Na3Sr2EuBiP2 in Amm2 / r²SCAN+rVV10 / energy of formation: -0.93 eV per atom
CaLaCu2 in P6_3/mmc / r²SCAN / unscreened plasma energy of free electrons: 3.63 eV / least unscreened plasma energy over polarisations: 3.39 eV / lowest plasmon: 10.87 eV / plasmonic quality −ε1/ε2 at 633 nm: 0.56 / sunlight absorbed by an opaque piece: 43 % / daylight through a 10 nm film: 41 %
La5CoSn in P4/mmm / r²SCAN / states at Fermi level with spin-orbit coupling: 0.89 per eV per atom
Cs2Ce2S5 in Cmce / r²SCAN+rVV10 / shear modulus: 19.8 GPa / Young's modulus: 51.8 GPa / Poisson ratio: 0.30 / density: 4.68 g/cm³ / hydrostatic bulk modulus: 43.3 GPa / universal anisotropy index: 1.0
ThMoB4 in Cmmm / r²SCAN / interband ε2 (3 eV): 16 / interband ε2 (5 eV): 12
Ag3(AsF6)F2 in C222 / r²SCAN+rVV10 / distance to the next valence band: 0.22 eV
Au3ZrTe4 in P-43m / r²SCAN+rVV10 / states at the Fermi level: 0.49 per eV per atom
Ag3Br2F in Cmc2_1 / r²SCAN / energy above hull: 10 meV/atom / cohesive energy: 2.71 eV/atom / density: 6.44 g/cm³
SrCa4Mg5 in P4/mmm / r²SCAN / resistivity times mean free path along worst axis: 14.0 ×10⁻¹⁶ Ω m²
NaCaP3O9 in P-1 / r²SCAN / elastic constant (C24): -4.0 GPa / elastic constant (C25): 2.3 GPa / elastic constant (C26): 3.6 GPa / elastic constant (C34): 1.8 GPa / elastic constant (C35): 9.7 GPa / elastic constant (C36): 2.0 GPa
BaAuInSn2 in I4mm / r²SCAN / width of hyperbolic range: 0.05 eV / mean interband ε2 from 800 to 2500 nm: 25
CaAg2ZnGa in Imm2 / r²SCAN / mean Bader charge (Ca): 1.43 e / mean Bader charge (Ag): -0.55 e / mean Bader charge (Zn): -0.24 e / mean Bader charge (Ga): -0.10 e